Ca3CdO4 [Cmmm] by r2SCAN+D3(BJ)-ATM → atomic volume 13.4 Å³/atom
TaPd2In [P4/mmm] by WC → atomic volume 16.6 Å³/atom
LaAuCdSb2 [P3m1] by vdW-DF3-opt2 → atomic volume 29.6 Å³/atom
Pb2SSe [I41/amd] by SevenNet-l3i5 (machine-learned potential) → atomic volume 28.6 Å³/atom
Pb3HgTe4 [P4/mmm] by vdW-DF → atomic volume 36.8 Å³/atom
Ta4P4Te3Se [C2] by SG4 → atomic volume 18.4 Å³/atom
Ti2CN [P3m1] by HSE06 → atomic volume 9.6 Å³/atom
Al5As3Sb2 [Imm2] by SCAN → atomic volume 25.3 Å³/atom
Au2NaAg5 [Cmmm] by BEEF-vdW → atomic volume 19.1 Å³/atom
SnPtSSe3 [P3m1] by LDA (remark: doubtful: it relaxed to a cell whose proportions differ from the given one's by over 8%) → atomic volume 21.4 Å³/atom
B4PAs2Sb [Pmm2], -0.5% biaxial strain in the (100) plane by SCAN+rVV10 → atomic volume 14.0 Å³/atom
WCuAl2 [I4/mmm] by MACE-MPA-0 (machine-learned potential) → atomic volume 14.2 Å³/atom